Calculations on a (11-20)-oriented V3PO7 surface (R3m, rhombohedral) (t_film = 8.0 Å) with r2SCAN+D3(BJ)-ATM yield a net magnetic moment of 0.55 μB per atom.
Calculations on the (100) surface plane of uranium platinum germanide (UPtGe) (Imm2, orthorhombic) (t_film = 4.3 Å) with DFT-r2SCAN yield a net magnetic moment of 0.98 μB per atom.
With DFT-PBEsol, we obtain for a (101)-oriented intermetallic Ir3Co4 surface (I4/mmm, tetragonal) (t_film = 7.9 Å) a net magnetic moment of 0.97 μB per atom.
Calculations on barium lead vanadium oxide (BaPbVO4) (Cmcm, orthorhombic) with DFT-r2SCAN yield a net magnetic moment of 0.14 μB per atom.
With optB88-vdW, we obtain for a (110)-oriented inverse Heusler Fe2CoAl surface (t_film = 8.0 Å) a net magnetic moment of 1.37 μB per atom.
Calculations on a (0001) film of intermetallic CrCo3 (slab thickness of about 8 Å) with DFT-PBEsol (remark: doubtful) yield a net magnetic moment of 0.33 μB per atom.
With DFT (LDA), we obtain for a (110)-oriented L10 CoNi surface (t_film = 5.1 Å) a net magnetic moment of 1.22 μB per atom.
Calculations on a (100)-oriented intermetallic Cr2Rh3Pt4 surface (C2/m, monoclinic) (t_film = 8.1 Å) with vdW-DF-cx (remark: not the ground state; doubtful) yield a net magnetic moment of 0.40 μB per atom.